First-principles data

We ran rVV10 on PbGeS2 [Amm2] and found that its E_f is -0.5 eV atom⁻¹. When MgLa2Ag [Fm-3m] is calculated with OFR2, the E_f is -0.1 eV atom⁻¹. We ran HSE06 on MgAlInSe4 [Imma] and found that its E_f is -1.0 eV atom⁻¹. We ran PET-OMat-S (machine-learned potential) on CaIrGe3 [I4mm] and found that its E_f is -0.5 eV atom⁻¹. We ran SCAN on AgRhS2 [R-3m] (remark: doubtful: it includes the strain energy of another functional's geometry) and found that its E_f is -0.5 eV atom⁻¹. We ran RPA@r2SCAN on V2CIn [P63/mmc] and found that its E_f is -0.4 eV atom⁻¹. When Zr6InZn [Pm-3] is calculated with SevenNet-l3i5 (machine-learned potential), the E_f is -0.2 eV atom⁻¹. When Fe6AlGaSi4 [I4/mmm] is calculated with WC (remark: doubtful: it includes the strain energy of another functional's geometry), the E_f is -0.5 eV atom⁻¹. We ran MS0 on Na2AcYTe4 [P2/m] and found that its E_f is -1.5 eV atom⁻¹. We ran BLYP on Y2Ni8SnGe [Immm] (remark: doubtful: it includes the strain energy of another functional's geometry) and found that its E_f is -0.4 eV atom⁻¹. We ran PBEsol on CaZn2PI3 [Pm] and found that its E_f is -0.9 eV atom⁻¹. When RhIn2 [Cmc2_1] is calculated with WC (remark: doubtful: it includes the strain energy of another functional's geometry), the E_f is -0.3 eV atom⁻¹. We ran r²SCAN on BaCdO2 [P3_121] and found that its E_f is -2.0 eV atom⁻¹. When MgCd2ZnO4 [Imma] is calculated with r²SCAN, the E_f is -1.7 eV atom⁻¹. When KRhTe2 [P-3m1] is calculated with r²SCAN, the E_f is -0.8 eV atom⁻¹. We ran r²SCAN on Ga2Te5 [I4/m] and found that its E_f is -0.3 eV atom⁻¹. We ran HSE06 on CaLuS2 [P4/mmm] (remark: doubtful: it includes the strain energy of another functional's geometry) and found that its E_f is -2.1 eV atom⁻¹. When InGa2BP4 [Cm] is calculated with r2SCAN+D3(BJ)-ATM+SOC, the E_f is -0.3 eV atom⁻¹. We ran MACE-MPA-0 (machine-learned potential) on Nb6AlBi [Pm-3] and found that its E_f is -0.1 eV atom⁻¹. We ran RPA@r2SCAN on LaRh2B2C [I4/mmm] and found that its E_f is -0.6 eV atom⁻¹. We ran r²SCAN on SrTiNiAs2 [I-4m2] and found that its E_f is -1.0 eV atom⁻¹. When Sc3Ru2Au [Cmmm] is calculated with rev-vdW-DF2 (remark: doubtful: it includes the strain energy of another functional's geometry), the E_f is -0.7 eV atom⁻¹. When Nb2V3Al [R-3m] is calculated with PBEsol, the E_f is -0.1 eV atom⁻¹. When Sr2ScWS3O3 [Cm] is calculated with OFR2, the E_f is -2.2 eV atom⁻¹.